{"compound": "Mg2HfZrN4", "space_group": "P2/m, no. 10", "system": "+2.4% biaxial strain in the (010) plane", "method": "DFT-r2SCAN", "distance from Zr to its farthest first-shell neighbor [angstrom]": 2.256, "ε⊥ (normal to the (010) plane) [%]": -0.788}
{"compound": "ZrTe2S6", "space_group": "C2/m, no. 12", "system": "-2% biaxial strain in the (001) plane", "method": "r2SCAN+D3(BJ)", "distance from Zr to its farthest first-shell neighbor [angstrom]": 2.576, "ε⊥ (normal to the (001) plane) [%]": 0.903}
{"compound": "HfZrCoNi", "space_group": "Amm2", "system": "+2% biaxial strain in the (001) plane", "method": "DFT-r2SCAN", "distance from Zr to its farthest first-shell neighbor [angstrom]": 2.694, "ε⊥ (normal to the (001) plane) [%]": -2.790}
{"compound": "SrZrAs2O8", "space_group": "C2/m, no. 12", "system": "at 4 GPa", "method": "DFT-r2SCAN", "distance from Zr to its farthest first-shell neighbor [angstrom]": 2.102, "volume strain εV [%]": -7.495}
{"compound": "ZrSnO4", "space_group": "Cmmm", "system": "at 4 GPa", "method": "DFT-HSE06", "distance from Zr to its farthest first-shell neighbor [angstrom]": 2.091, "volume strain εV [%]": -1.814}
{"compound": "Ba2LaZrO6", "space_group": "C2/m, no. 12", "system": "-2.4% uniaxial strain along [010]", "method": "DFT-r2SCAN", "distance from Zr to its farthest first-shell neighbor [angstrom]": 2.117, "average Poisson strain [%]": 0.666}
{"compound": "Rb2ZrCl2I4", "space_group": "C2/m", "system": "+1% biaxial strain in the (001) plane", "method": "DFT-HSE06", "distance from Zr to its farthest first-shell neighbor [angstrom]": 2.438, "ε⊥ (normal to the (001) plane) [%]": -0.344}
{"compound": "Ir6Zn3ZrAl2", "space_group": "Immm, no. 71", "system": "+1.5% biaxial strain in the (100) plane", "method": "DFT-r2SCAN", "distance from Zr to its farthest first-shell neighbor [angstrom]": 3.101, "ε⊥ (normal to the (100) plane) [%]": -1.228}
{"compound": "Zr4RuCu", "space_group": "Cmmm, no. 65", "system": "-0.5% biaxial strain in the (100) plane", "method": "DFT-r2SCAN", "distance from Zr to its farthest first-shell neighbor [angstrom]": 3.280, "ε⊥ (normal to the (100) plane) [%]": 0.500}
{"compound": "HfZrV10", "space_group": "C2/m, no. 12", "system": "-1.6% biaxial strain in the (001) plane", "method": "DFT-r2SCAN", "distance from Zr to its farthest first-shell neighbor [angstrom]": 3.131, "ε⊥ (normal to the (001) plane) [%]": 2.347}
{"compound": "Zr3SiSe", "space_group": "Cmcm, no. 63", "system": "+1.6% biaxial strain in the (001) plane", "method": "DFT-r2SCAN", "distance from Zr to its farthest first-shell neighbor [angstrom]": 2.818, "ε⊥ (normal to the (001) plane) [%]": -1.426}
{"compound": "ZrSe3", "space_group": "P21/m", "system": "+1.5% biaxial strain in the (001) plane", "method": "r2SCAN+D3(BJ)", "distance from Zr to its farthest first-shell neighbor [angstrom]": 2.918, "ε⊥ (normal to the (001) plane) [%]": -0.801}
{"compound": "HfZrSe2Te2", "space_group": "Cm, no. 8", "system": "-3% biaxial strain in the (100) plane", "method": "r2SCAN+D3(BJ)", "distance from Zr to its farthest first-shell neighbor [angstrom]": 2.885, "ε⊥ (normal to the (100) plane) [%]": 1.475}
{"compound": "Zr5Mo", "space_group": "C2/m, no. 12", "system": "+1.2% biaxial strain in the (001) plane", "method": "DFT-r2SCAN", "distance from Zr to its farthest first-shell neighbor [angstrom]": 3.649, "ε⊥ (normal to the (001) plane) [%]": -1.129}
{"compound": "β-ZrSi", "space_group": "Cmcm", "method": "DFT-r2SCAN", "distance from Zr to its farthest first-shell neighbor [angstrom]": 2.911}
{"compound": "MgZr3N", "space_group": "Pmmm, no. 47", "system": "-3.6% biaxial strain in the (100) plane", "method": "DFT-r2SCAN", "distance from Zr to its farthest first-shell neighbor [angstrom]": 2.260, "ε⊥ (normal to the (100) plane) [%]": 1.862}
{"compound": "β-zirconium molybdate", "system": "-2.25% uniaxial strain along [001]", "method": "DFT-r2SCAN", "distance from Zr to its farthest first-shell neighbor [angstrom]": 2.263, "average Poisson strain [%]": 0.579}
{"compound": "HfZrTiS6", "space_group": "Cm, no. 8", "system": "-2.4% uniaxial strain along [010]", "method": "r2SCAN+D3(BJ)", "distance from Zr to its farthest first-shell neighbor [angstrom]": 2.585, "average Poisson strain [%]": 0.421}
{"compound": "HfZrPt2Ga4", "space_group": "Amm2, no. 38", "method": "DFT-r2SCAN", "distance from Zr to its farthest first-shell neighbor [angstrom]": 3.563}
{"compound": "lead zirconate", "space_group": "P21/m, no. 11", "system": "at 12 GPa", "method": "DFT-r2SCAN", "distance from Zr to its farthest first-shell neighbor [angstrom]": 2.260, "volume strain εV [%]": -8.688}
{"compound": "Pb2HfZrO6", "space_group": "P1, no. 1", "system": "at 3 GPa", "method": "DFT-PBEsol", "distance from Zr to its farthest first-shell neighbor [angstrom]": 2.197, "volume strain εV [%]": -2.622}
{"compound": "Zr2Ti3VO2", "space_group": "Imm2", "system": "-2.4% uniaxial strain along [010]", "method": "DFT-r2SCAN", "distance from Zr to its farthest first-shell neighbor [angstrom]": 2.323, "average Poisson strain [%]": 0.534}